| Crystal | Symmetry | Method | Average volume per atom [Å³/atom] |
|---|---|---|---|
| Cr12Al17 | I-43m | r2SCAN meta-GGA | 15 |
| Ag2GeSbS4 | #31 | r2SCAN meta-GGA | 24 |